We ran RPBE//r2SCAN+rVV10 on the etch step *HfCl3 + HF(g) → *HfCl3-F + H (on 1 O) (HF splitting its H-F bond) on chlorinated (-111) surface of monoclinic HfO2, with 2.3 terminal and 6.9 bridging Cl per nm² (A = 1.31 nm² per surface cell) (remark: not checked against measurements; includes the strain of a crowded layer) and found that its activation barrier (from the adsorbed state) is 1.43 eV, its transition-state energy (relative to the separated reactants) is 1.37 eV and its reverse barrier is 0.40 eV.
We ran HSE06 (relaxed in HSE06) on N on O's site in amorphous InGaZnO4 (cooled at 270 K/ps) (at an O site originally bonded to Ga at 1.90 Å, Ga at 2.04 Å, In at 2.12 Å, In at 2.30 Å) (remark: a learned potential made the glass; not checked against measurements, and a related check on crystals missed; one site in one model) and found that its reaction energy of filling the O vacancy (negative if favourable) (from ½N2, charge 0 when empty and -1 when filled, Fermi level at the conduction band minimum) is 0.20 eV and its reaction energy of filling the O vacancy (negative if favourable) (from ½N2, charge +2 when empty and -1 when filled, Fermi level at the conduction band minimum) is 1.23 eV.
We ran ωB97X-D3(BJ) on gaseous TaF4(NHMe)⁻ (doublet, anion of: tetrafluoro(methylamido)tantalum) and found that its highest Hirshfeld spin population on one F atom is 0.06 and its Hirshfeld spin population on the methylamido ligand is 0.07.
We ran CCSD(T)//ωB97X-D3(BJ) on the gas-phase dissociation CHBr → CH + Br (remark: not checked against measurements; a ground state's spin is unsure; spin-contaminated) and found that its bond dissociation energy at 0 K is 3.27 eV.